Simulation summary

Compound & Symmetry & Functional & Result \\
\hline
rhombohedral F₆NiSr & R-3 & r2SCAN+U & nearest neighbours (Ni–F) 1.77 Å; nearest neighbours (Sr–F) 2.48 Å \\
monoclinic CFe₂P₂Sc₂ & C2/m & r²SCAN & states at the Fermi level 0.48 per eV per atom \\
NiReF6 & P-1 & r2SCAN+U+rVV10 & nearest neighbours (Re–F) 1.96 Å; nearest neighbours (Ni–F) 2.04 Å \\
monoclinic Ca₂Na₃O₆U & C2/m & HSE & sizes of the largest moments within atomic spheres (U) 0.88 μB \\
tetragonal O₅Sb₅Tb₉ & P4/n & r²SCAN & colour CIELAB (L*) 65; colour CIELAB (a*) -3; colour CIELAB (b*) -3; colour CIELAB (C*) 4 \\
LaNiRh2 & R-3m & r²SCAN & interband ε2 (3 eV) 16; interband ε2 (5 eV) 8.7 \\
orthorhombic KRbS₄U & Cmcm & r2SCAN+rVV10 & electrons per atom (filled shells, Rb 4p) 6.0; band centre from the valence band top (filled shells, Rb 4p) -10.12 eV; electrons per atom (filled shells, K 3p) 6.0; band centre from the valence band top (filled shells, K 3p) -13.25 eV; electrons per atom (filled shells, U 6d) 3.0; electrons per atom (filled shells, U 5f) 2.8 \\
orthorhombic PRuSc & Pnma & r²SCAN & plasma frequency 2.30 eV; rms Fermi velocity 3.01 ×10⁵ m/s; resistivity times mean free path 28.6 ×10⁻¹⁶ Ω m²; lowest plasma frequency 2.04 eV; highest plasma frequency 2.59 eV; resistivity times mean free path along best axis 23.1 ×10⁻¹⁶ Ω m² \\
cubic In₄La₆Pt₁₃ & Im-3m & r²SCAN & electrons per atom (filled shells, In 5s) 1.2; band centre from the Fermi level (filled shells, In 5s) -6.79 eV; electrons per atom (filled shells, In 5p) 2.1; band centre from the Fermi level (filled shells, In 5p) -3.68 eV \\
V6O7F5 & P1 & r2SCAN+U & electron density of states mass 3.7 m_e; effective density of conduction states at 300 K 1.8e+20 per cm³; distance to the next conduction band of its spin 0.12 eV; distance to the conduction bottom of the other spin 1.33 eV; hole mass 3.8 m_e; hole density of states mass 3.8 m_e \\
Pb4Ga4GeS12 & P-421c & r²SCAN & electron effective mass 1.40 electron masses \\
monoclinic Ba₃Ga₂Ge₂ & C2/m & r²SCAN & field gradient Vzz (Ga) -2.73 ×10²¹ V/m²; field gradient's asymmetry (Ga) 0.19; quadrupole coupling size (Ga) 11.3 MHz; highest NQR line (Ga) 5.68 MHz; field gradient Vzz (Ge) 10.7 ×10²¹ V/m²; field gradient's asymmetry (Ge) 0.90 \\
monoclinic AlCuV₂ & P2₁/m & r²SCAN & nearest neighbours (Cu–Al) 2.53 Å; nearest neighbours (V–V) 2.53 Å \\
monoclinic C₁₃H₉CoNO₅ & C2/c & r2SCAN+rVV10 & bulk over shear modulus 3.06; longitudinal sound speed 5.00 km/s; transverse sound speed 2.39 km/s; mean sound speed 2.69 km/s; Debye temperature 364 K; minimum lattice thermal conductivity 1.1 W/(m K) \\
tetragonal AgGa₂Rh₂ & P4/mbm & r²SCAN & nearest neighbours (Rh–Ga) 2.52 Å; nearest neighbours (Ag–Ga) 2.74 Å \\
tetragonal InPS₄ & I-4 & r²SCAN & mean Bader basin volume (In) 18.8 Å³; mean Bader basin volume (P) 10.2 Å³; mean Bader basin volume (S) 30.2 Å³ \\
BaCu2Ga5 & Immm & r²SCAN & mean Bader charge (Ba) 1.21 e; mean Bader charge (Cu) -0.44 e; mean Bader charge (Ga) -0.06 e \\
tetragonal MnNiP₂Sr & I-4m2 & r²SCAN & plasma frequency 3.45 eV; rms Fermi velocity 4.90 ×10⁵ m/s; resistivity times mean free path 21.0 ×10⁻¹⁶ Ω m²; lowest plasma frequency 2.90 eV; highest plasma frequency 3.70 eV; resistivity times mean free path along best axis 17.6 ×10⁻¹⁶ Ω m² \\
orthorhombic In₂Pt₂Zn & Immm & r²SCAN & resistivity times mean free path along worst axis 20.1 ×10⁻¹⁶ Ω m² \\
tetragonal CaMgSc₂ & P4mm & r²SCAN & volume 27.9 Å³ per atom \\
hexagonal Co₁₂P₇Zn₂ & P-6 & r2SCAN with spin–orbit coupling & magnetic anisotropy constant -0.15 MJ/m³; magnetic anisotropy energy -0.070 meV per magnetic atom; spin magnetisation 0.12 T \\
Tl2NbI4Br2 & C2/m & HSE & calculated band gap 1.28 eV \\
monoclinic CuSi₂Ti₂ & C2/m & r²SCAN & electrons per atom (filled shells, Ti 3d) 3.0; band centre from the Fermi level (filled shells, Ti 3d) -1.77 eV; electrons per atom (filled shells, Cu 3d) 9.6; band centre from the Fermi level (filled shells, Cu 3d) -4.34 eV; electrons per atom (filled shells, Si 3p) 3.2; band centre from the Fermi level (filled shells, Si 3p) -3.79 eV \\
Ba2Zr2O5 & Imma & r²SCAN & plasma frequency 0.45 eV; rms Fermi velocity 2.24 ×10⁵ m/s; resistivity times mean free path 573 ×10⁻¹⁶ Ω m²; lowest plasma frequency 0.09 eV; highest plasma frequency 0.62 eV; resistivity times mean free path along best axis 332 ×10⁻¹⁶ Ω m² \\